First-principles data

lutetium tritelluride (LuTe3) [#63], r2SCAN structure, axes a < c < b by PBEsol (remark: without dispersion, so weakly bound layers or chains may lie too far apart) -> average Fermi velocity 14.2 ×10⁵ m/s
Sr2Cu2O5 [#55], r2SCAN structure, axes c < a < b by LAK (remark: it has a gap, or nearly one, in some functional, so may be no metal) -> G/A (ballistic) across (001) 0.119 ×10¹⁵ S/m², G/A (ballistic) across (100) 0.0677 ×10¹⁵ S/m², G/A (ballistic) across (010) 0.0530 ×10¹⁵ S/m², G/A (ballistic) across (110) 0.0684 ×10¹⁵ S/m², G/A (ballistic) across (101) 0.109 ×10¹⁵ S/m², G/A (ballistic) across (011) 0.115 ×10¹⁵ S/m²